Computed values

Sc₄InSnC₂ in P6̄m2, (112̄0)-oriented surface, 8.3 Å film | AM05 | density of states N(E) averaged over approximately E_F ± 0.2 eV: 0.535 states/eV per atom
TaCoTe₅ in Cmcm, free-standing 2D crystal, 1 layer | rVV10 | density of states N(E) averaged over approximately E_F ± 0.2 eV: 0.606 states/eV per atom
Ca2MgRh2 in P4/mbm, (100) surface, 6.9 Å film | r²SCAN | density of states N(E) averaged over approximately E_F ± 0.2 eV: 0.410 states/eV per atom
Cr₂AgS₄ in C2/m | r²SCAN | density of states N(E) averaged over approximately E_F ± 0.2 eV: 0.363 states/eV per atom | spin polarization near E_F: 69.05 % | max. atomic spin moment m_s: 2.844 μ_B
LaZrCu in Cmcm | r²SCAN | density of states N(E) averaged over approximately E_F ± 0.2 eV: 0.939 states/eV per atom
MgScS2 in R-3m | HSE | density of states N(E) averaged over approximately E_F ± 0.2 eV: 0.338 states/eV per atom | Fermi-surface average of v_F: 5.727 10⁵ m/s
Pd₇ZnSb₂As₂ in I4/mmm, (100)-oriented surface, 8.0 Å film | GGA-PBEsol | density of states N(E) averaged over approximately E_F ± 0.2 eV: 0.438 states/eV per atom
Hf₄AuZnN₂ in P6̄m2, (112̄0)-oriented surface, 6.4 Å film | r²SCAN | density of states N(E) averaged over approximately E_F ± 0.2 eV: 0.630 states/eV per atom
Ga₃Al₂N₂As₃ in R3m | DFT-LDA | density of states N(E) averaged over approximately E_F ± 0.2 eV: 0.086 states/eV per atom
IrRh₂NiAl₄ in R3̄m, (101̄0)-oriented surface, 6.0 Å film | HISS | density of states N(E) averaged over approximately E_F ± 0.2 eV: 0.198 states/eV per atom
Ta₄W₄Mo₃ in C2/m, (110)-oriented surface, 8.9 Å film | GGA-PBEsol | density of states N(E) averaged over approximately E_F ± 0.2 eV: 0.781 states/eV per atom
SrAu₄ZnIn in I4̄m2 | HISS | density of states N(E) averaged over approximately E_F ± 0.2 eV: 0.320 states/eV per atom
Au₃Ag₂Zn₂ in C2/m, (001)-oriented surface, 12.6 Å film | r²SCAN+D3(BJ)-ATM+SOC (remark: doubtful) | density of states N(E) averaged over approximately E_F ± 0.2 eV: 0.292 states/eV per atom
Y3AlSe2 in Immm, (001) surface, 12.7 Å film | HSE12s | density of states N(E) averaged over approximately E_F ± 0.2 eV: 0.152 states/eV per atom
CSi₇ in C2/m, (100)-oriented surface, 7.5 Å film | vdW-DF-cx | density of states N(E) averaged over approximately E_F ± 0.2 eV: 0.336 states/eV per atom
PdNiSn in P6̄2m, (101̄0)-oriented surface, 18.4 Å film | r²SCAN | density of states N(E) averaged over approximately E_F ± 0.2 eV: 0.385 states/eV per atom
Nb₄AuAlC₂ in P6̄m2, (112̄0)-oriented surface, 6.2 Å film | GGA-PBEsol (remark: doubtful: the cells may differ in a second way, such as a distortion that only some of them made, so their differences needn't come from the stated change) | density of states N(E) averaged over approximately E_F ± 0.2 eV: 0.529 states/eV per atom
Sc5Bi4Se in I4/mmm, (001) surface, 14.6 Å film | vdW-DF2 | density of states N(E) averaged over approximately E_F ± 0.2 eV: 0.327 states/eV per atom
Nb₈Mo, film with its surfaces parallel to the (110) planes, about 14 Å thick, with Ti for the outermost Nb | HSE | density of states N(E) averaged over approximately E_F ± 0.2 eV: 0.934 states/eV per atom | spin polarization near E_F: 14.09 % | max. atomic spin moment m_s: 1.353 μ_B
LaY4As5 in C2/m | rMS-RPBEl | density of states N(E) averaged over approximately E_F ± 0.2 eV: 0.093 states/eV per atom
YRh₃P in I4mm, (100)-oriented surface, 3.9 Å film | SG4 | density of states N(E) averaged over approximately E_F ± 0.2 eV: 0.570 states/eV per atom
Ta₂Nb₂Mn in I4/mmm | TM | density of states N(E) averaged over approximately E_F ± 0.2 eV: 0.824 states/eV per atom
NiAl₂ in Immm, (100)-oriented surface, 7.8 Å film | HSE | density of states N(E) averaged over approximately E_F ± 0.2 eV: 0.191 states/eV per atom
AgCuZn2 in I-4m2, (100) surface, 5.6 Å film | r²SCAN | density of states N(E) averaged over approximately E_F ± 0.2 eV: 0.286 states/eV per atom